orthorhombic GeZr2SiO8 (space group Cmmm) (ordered Cmm2 structure with 80% unlike-atom pairs) was studied in MACE-MPA-0 (machine-learned potential), where its energy measured from that of the Cmm2 ordering with an unlike-pair fraction of 60% equals -2.285 meV per atom.